DFT results

Li2PdSn (#216) by r2SCAN+rVV10 -> shear modulus 32 GPa, Young's modulus 84 GPa
Rb3Au3In (#12) by r²SCAN -> density 6.86 g/cm³, energy above competing phases 21 meV/atom, cohesive energy 2.45 eV/atom, states at Fermi level 0.32 per eV per atom
Li24Nb7WO32 (#8) by r²SCAN (remark: the magnetic order is undecided) -> magnetic moment 0.02 μB/atom
(211) Sn3Ge surface (#115) by r2SCAN+rVV10 -> surface energy 0.84 J/m2
MgCuAl3 (#51) by r2SCAN+rVV10 -> density 3.41 g/cm³, energy above competing phases 28 meV/atom, cohesive energy 3.55 eV/atom, states at Fermi level 0.25 per eV per atom
Mg2TaN3 (#36) by r2SCAN+rVV10 -> volume 13.1 Å³/atom
In2SiS3 (#2), gap: G0W0, wavelength: 589, thickness: 500 by r2SCAN with independent particles and G0W0's gap, at long wavelengths -> long-wave refractive index by independent particles 2.71, long-wave birefringence by independent particles 0.208
YNb3O9 (C2/c) by r²SCAN -> energy of the cheapest swap of two unlike atoms 1.69 eV
Zr2AlB6 (#191) by r²SCAN -> bulk modulus 220 GPa
Ruddlesden–Popper Sr4Ti3O10, point defect F_i by r²SCAN -> volume that one added F atom takes up 8.6 Å³, change of the cell's net moment with one F atom added 0.92 μB
(120) NaGaO2 surface (#33) by r2SCAN+rVV10 -> semilocal ionisation energy 6.69 eV, semilocal electron affinity 3.16 eV
rock-salt MgSe by r2SCAN+rVV10 -> elongation of the equilibrium shape 1, flatness of the equilibrium shape 1, mean surface energy of the equilibrium shape 0.527 J/m², formation energy of a 5 nm particle -1.374 eV per atom
Nd3S2Br5 (Pnma) by G₀W₀@r2SCAN (remark: 4f levels left out) -> least direct gap by G0W0 from r2SCAN 4.77 eV, excess of the least direct gap over the band gap by G0W0 from r2SCAN 0.02 eV
Cu2ZnSiSe2S2 (#5) by r²SCAN -> formation energy -0.58 eV/atom
(100) Zr4Cu2O surface (#227) by r2SCAN+rVV10 -> surface energy 2.25 J/m2
Mn2Fe3Al4 (#162), ISPIN = 1 by r²SCAN -> density 6.19 g/cm³, cohesive energy 3.80 eV/atom, states at Fermi level 1.392 per eV per atom
GeSi2O6 (C2/c), (11-1) surface by r²SCAN -> surface energy 0.68 J/m2
NiIn2O4 (Imma), (110) surface by r²SCAN -> surface energy 1.32 J/m2
AlSbO3 (#160) by the study of doping limits (r2SCAN, against HSE06's band edges) -> n-type doping limit below the conduction-band bottom 1.32 eV, p-type doping limit above the valence-band top 1.66 eV
WSe11F72 (#147) by optB86b-vdW -> formation energy -1.76 eV/atom
CaSiF6 (#148) by G₀W₀@r2SCAN -> theoretical least direct gap by G0W0 with spin-orbit coupling 13.42 eV, theoretical excess of the least direct gap over the band gap by G0W0 with spin-orbit coupling 0.14 eV
In32PoSe32S15 (#44) by HSEsol -> density 4.33 g/cm³, energy above competing phases 49 meV/atom
Ca2Ga2GeO7 (#4) by r²SCAN -> magnetic moment 0.00 μB/atom
Y5Fe2Te2 (#63), ISPIN = 1 by r²SCAN -> theoretical band gap 0.00 eV
Y15GaZr16O56 (#166) by HSE06 -> theoretical band gap with spin-orbit coupling 4.12 eV
(001) LuFe2BC surface (#63) by r²SCAN -> surface energy 2.72 J/m2
CaNbO3 (#62) by PBEsol -> bulk modulus 176 GPa
Sc5Ge3 (#193) by r2SCAN, at 300 K with vibrations -> volume at 300 K with vibrations by r2SCAN 20.34 Å³ per atom
(11-20) Sc2Pd3Sn surface (#164) by r²SCAN (remark: on (11−20), C next to Sc, H to Pd and Sc) -> barrier to splitting gaseous CH4 in r2SCAN 0.628 eV, barrier to splitting adsorbed CH4 in r2SCAN 0.82 eV, transition-state energy for splitting CH4 in r2SCAN 0.63 eV
Zr2Ga3 (#43) by r²SCAN -> formation energy -0.69 eV/atom
(011) SrIBr surface (#62) by r2SCAN+rVV10 -> surface energy 0.36 J/m2
CaMgF4 (P21/c) by r²SCAN -> shear modulus 21 GPa, Young's modulus 58 GPa